Simulation summary

[r2SCAN+rVV10] BaGeO2(SO4) in P21: net magnetic moment μ = 0.00 μ_B/atom
[HSEsol] Fr2AgBiBr6 in Fm-3m, no. 225: net magnetic moment μ = 0.00 μ_B/atom
[DFT (r2SCAN)] HfAlC in P-1, no. 2: net magnetic moment μ = 0.00 μ_B/atom
[DFT (r2SCAN)] YPtIn in Pnma: net magnetic moment μ = 0.00 μ_B/atom
[vdW-DF3-opt2] GeTeSe in P21/m, no. 11: net magnetic moment μ = 0.00 μ_B/atom
[DFT (r2SCAN)] LaHg2 in P63/mmc, no. 194: net magnetic moment μ = 0.00 μ_B/atom
[DFT (r2SCAN)] orthorhombic TiNiSi: net magnetic moment μ = 0.00 μ_B/atom
[r2SCAN+rVV10] MgS in P63/mmc, no. 194: net magnetic moment μ = 0.00 μ_B/atom